Computed values

When Sc3PbN in Pm-3m is calculated with r2SCAN+rVV10, the shear modulus is 79 GPa and the Young's modulus is 193 GPa.
When Zr4PdSi (2 1 0) in P4/mcc, No. 124 is calculated with r2SCAN, the surface energy is 1.99 J/m².